B1 C4 Co1 N4 in P42/mcm, no. 132 | r2SCAN meta-GGA | theoretical density: 2.14 g/cm^3 | formation energy with respect to competing phases: 415 meV per atom | cohesion energy: 5.92 eV per atom